Simulation summary

r²SCAN predicts that V3Al (P4/mmm) has a shortest V–V bond length of 2.57 Å and a V–Al nearest-neighbor distance of 2.71 Å.
HSE predicts that C14H18Cl2N2O2Pd (P21/c, No. 14) has a calculated band-gap energy of 3.3 eV.
r2SCAN shifted to the HSE06 gap predicts that BiGa2IrO8 (Cmmm, No. 65) has a refractive index n along [100] at λ = 589 nm of 3.34, a b-axis refractive index at 589 nm of 2.76 and a refractive index at 589 nm for light polarized along c of 2.99.
r²SCAN predicts that ordered Ba0.5Sr0.5AuIn (P-3m1, No. 164) has a cell volume per atom of 29 Å3/atom.
r²SCAN predicts that Ba3Ru2O9 (R-3c, No. 167) has a d ln μ/d ln V of the magnetic moment μ of 0.10 and an incompressibility K of 79.6 GPa.
r2SCAN+U gives Na2CaCoO4 (I-4, No. 82) a splitting between the top valence band and the next same-spin band of 0.00 eV.
r2SCAN+rVV10 predicts that C9H3BrOS2 (P-1, No. 2) has a cell volume per atom of 13 Å3/atom.
r²SCAN gives Au5ZnBi (P4/mmm, No. 123) a shortest Au–Au bond length of 2.82 Å, an Au–Zn nearest-neighbor distance of 2.82 Å and an Au–Bi nearest-neighbor distance of 3.05 Å.